| Formula | Symmetry | Case | Method | Result |
|---|---|---|---|---|
| trigonal GeSi<sub>5</sub> | P3m1 | under 1 GPa | GFN1-xTB (tight binding) | frequency of the lowest Γ-point optical mode (negative values denote imaginary frequencies) 71.16 cm⁻¹ |
| tetragonal HfZrC<sub>2</sub> | P4/mmm | - | DFT (r2SCAN) | cell volume per atom 12.8 A^3/atom |